{"compound": "perovskite SrZrO3 with 4 Ca for Sr in 8 formula units", "system": "one quasi-random cell, stress-free, space group Pm, pseudocubic axes a ≤ b ≤ c", "method": "DFT (PBEsol)", "remark": "the same calculation in PBEsol on the r2SCAN+rVV10 structure missed its lab check", "optical dielectric constant ε_opt (E ∥ a)": 4.64, "high-frequency dielectric constant along b": 4.68, "high-frequency dielectric constant along c": 4.72}
{"compound": "MgO in the rock-salt structure", "system": "biaxially strained (001) film, ε = -1%, space group I4/mmm, pseudo-cubic frame with a ≤ b", "method": "PBEsol on r2SCAN+rVV10 geometries", "remark": "this method missed its lab check", "optical dielectric constant ε_opt (E ∥ a)": 3.12, "high-frequency dielectric constant along b": 3.12, "high-frequency dielectric constant along c": 3.16}
{"compound": "(Ga, Li) co-doped anatase TiO2 (1 Ga_Ti + 1 Li_i in 16 f.u.)", "system": "lowest in energy of the arrangements tried, cell shape and volume relaxed, space group C2, parent anatase cell axes with a ≤ b", "method": "DFT (PBEsol)", "remark": "the same calculation in PBEsol on the r2SCAN+rVV10 structure missed its lab check", "optical dielectric constant ε_opt (E ∥ a)": 6.61, "high-frequency dielectric constant along b": 6.61, "high-frequency dielectric constant along c": 6.07}
{"compound": "anatase TiO2 supercell of 16 formula units with 1 Ga substituting for Ti and 1 Cl for O", "system": "lowest in energy of the arrangements tried, cell shape and volume relaxed, space group P1, parent anatase cell axes with a ≤ b", "method": "DFT (PBEsol)", "remark": "the same calculation in PBEsol on the r2SCAN+rVV10 structure missed its lab check", "optical dielectric constant ε_opt (E ∥ a)": 6.62, "high-frequency dielectric constant along b": 6.54, "high-frequency dielectric constant along c": 6.07}
{"compound": "SrTiO3/LaScO3 superlattice (perovskite structure, (111) orientation)", "system": "1 and 1 cation planes in turn, stress-free, space group Pc, pseudocubic axes a ≤ b ≤ c", "method": "PBEsol on r2SCAN+rVV10 geometries", "remark": "this method missed its lab check", "optical dielectric constant ε_opt (E ∥ a)": 5.43, "high-frequency dielectric constant along b": 5.47, "high-frequency dielectric constant along c": 5.47}
{"compound": "anatase TiO2 supercell of 8 formula units with 1 P substituting for Ti and 1 N for O", "system": "lowest in energy of the arrangements tried, cell shape and volume relaxed, space group P1, parent anatase cell axes with a ≤ b", "method": "DFT (LDA)", "remark": "the same calculation in PBEsol on the r2SCAN+rVV10 structure missed its lab check", "optical dielectric constant ε_opt (E ∥ a)": 6.67, "high-frequency dielectric constant along b": 5.96, "high-frequency dielectric constant along c": 5.88}
{"compound": "rutile cell of 8 TiO2 formula units in which tin replaces 1 of the titanium atoms", "system": "P1 structure, (101) film constrained to the MoO2 lattice, directions refer to the ideal rutile unit cell", "method": "PBEsol on r2SCAN+rVV10 geometries", "remark": "this method missed its lab check; for one orientation of the dopants", "optical dielectric constant ε_opt (E ∥ a)": 6.06, "high-frequency dielectric constant along b": 6.29, "high-frequency dielectric constant along c": 7.82}
{"compound": "anatase-phase TiO2 with 2 Ga substituted for Ti and 1 O atom removed in a cell of 12 formula units", "system": "most stable configuration found, cell and ions fully relaxed, C2/m symmetry, ideal anatase axes (a ≤ b)", "method": "DFT (PBEsol)", "remark": "the same calculation in PBEsol on the r2SCAN+rVV10 structure missed its lab check", "optical dielectric constant ε_opt (E ∥ a)": 6.08, "high-frequency dielectric constant along b": 5.63, "high-frequency dielectric constant along c": 5.71}
{"compound": "NaCl-type SrO–BaO superlattice with (111) orientation", "system": "alternating 2 and 1 cation layers, zero stress, space group P-3m1, pseudocubic axes with a ≤ b ≤ c", "method": "DFT (PBEsol)", "remark": "the same calculation in PBEsol on the r2SCAN+rVV10 structure missed its lab check", "optical dielectric constant ε_opt (E ∥ a)": 4.05, "high-frequency dielectric constant along b": 4.05, "high-frequency dielectric constant along c": 4.05}
{"compound": "TiO2 in the rutile structure with Ca on 1 of the Ti sites and H on 2 of the interstitial sites in 8 formula units", "system": "most stable configuration found, cell and ions fully relaxed, Cm symmetry, ideal rutile axes (a ≤ b)", "method": "DFT (LDA)", "remark": "the same calculation in PBEsol on the r2SCAN+rVV10 structure missed its lab check", "optical dielectric constant ε_opt (E ∥ a)": 6.14, "high-frequency dielectric constant along b": 6.51, "high-frequency dielectric constant along c": 6.71}
{"compound": "rutile cell of 8 TiO2 formula units with substitution of 1 B for Ti and 1 F for O", "system": "most stable of the configurations tested, unstressed P1 structure, axes as in ideal rutile with a ≤ b", "method": "DFT (LDA)", "remark": "the same calculation in PBEsol on the r2SCAN+rVV10 structure missed its lab check", "optical dielectric constant ε_opt (E ∥ a)": 6.23, "high-frequency dielectric constant along b": 6.18, "high-frequency dielectric constant along c": 7.33}
{"compound": "rutile TiO2 with 2 Ce for Ti in 8 formula units", "system": "one quasi-random cell, stress-free, space group P1, the ideal rutile cell's axes a ≤ b", "method": "DFT (LDA)", "remark": "the same calculation in PBEsol on the r2SCAN+rVV10 structure missed its lab check; the rutile cell is partly reconstructed", "optical dielectric constant ε_opt (E ∥ a)": 6.99, "high-frequency dielectric constant along b": 7.05, "high-frequency dielectric constant along c": 8.30}
{"compound": "perovskite SrTiO3", "system": "(110) film clamped to the lattice of CaRuO3, space group Imm2, pseudocubic axes a ≤ b", "method": "DFT (PBEsol)", "remark": "the same calculation in PBEsol on the r2SCAN+rVV10 structure missed its lab check", "optical dielectric constant ε_opt (E ∥ a)": 6.26, "high-frequency dielectric constant along b": 6.26, "high-frequency dielectric constant along c": 6.30}
{"compound": "TiO2 in the rutile structure with Sc on 1 of the Ti sites and H on 1 of the interstitial sites in 8 formula units", "system": "most stable of the configurations tested, unstressed P1 structure, axes as in ideal rutile with a ≤ b", "method": "DFT (LDA)", "remark": "the same calculation in PBEsol on the r2SCAN+rVV10 structure missed its lab check", "optical dielectric constant ε_opt (E ∥ a)": 6.66, "high-frequency dielectric constant along b": 6.74, "high-frequency dielectric constant along c": 7.60}
{"compound": "rutile-structured TiO2 with 1 lead substituted for titanium and 1 missing oxygen atom per 16 formula units", "system": "most stable configuration found, cell and ions fully relaxed, Cm symmetry, ideal rutile axes (a ≤ b)", "method": "PBEsol on r2SCAN+rVV10 geometries", "remark": "this method missed its lab check; the rutile cell is partly reconstructed; the rutile cell can't hold a distortion that may lower it", "optical dielectric constant ε_opt (E ∥ a)": 6.91, "high-frequency dielectric constant along b": 6.91, "high-frequency dielectric constant along c": 8.15}
{"compound": "layered perovskite Sr4Ti3O10 (Ruddlesden-Popper) with 2 La in place of Sr and 2 Al in place of Ti for every 2 formula units", "system": "lowest arrangement found, stress-free, space group C2, the ideal Ruddlesden-Popper cell's axes a ≤ b", "method": "PBEsol on r2SCAN+rVV10 geometries", "remark": "this method missed its lab check", "optical dielectric constant ε_opt (E ∥ a)": 5.21, "high-frequency dielectric constant along b": 5.21, "high-frequency dielectric constant along c": 4.99}